DFT results

compound, system, method, remark, activation energy for reaction out of the adsorbed state from the Arrhenius equation at 400 °C [eV], "log₁₀ of the Arrhenius prefactor for the surface reaction starting from the adsorbed state, in s⁻¹, at 400 °C", log10 of the rate constant from the adsorbed state in s⁻¹ at 400 °C, log10 of the backward rate constant (s⁻¹) at 400 °C, "log10 of the gross forward rate per site in s⁻¹ at 400 °C, not corrected for the reverse reaction"
clean Mo(110) surface, "reaction MoO2Cl2 → MoOCl2* + O* at a full inhibitor layer of methanesulfonic acid (bound by MeSO3H → CH3SO3* + ½ H2; 5.9 per nm²), A = 1.54 nm², P = 10 Pa", transition-state theory on r²SCAN+rVV10, "not checked against measurements; an inhibitor lifts off the surface, over an unknown barrier; from a constrained structure, not a true saddle; includes a rearrangement of the surface; the inhibitors move aside, over an unknown barrier; the top may be a constrained point on the way into the layer; with estimated vibrations", 1.34, 13.6, 3.5, 2.8, -4.1